Simulation summary

At the MACE-MPA-0 (machine-learned potential) level, MoW in Cmmm, orthorhombic (at 6 GPa) shows a relative enthalpy ΔH (vs. CuPt-type) of -403.7 meV/atom.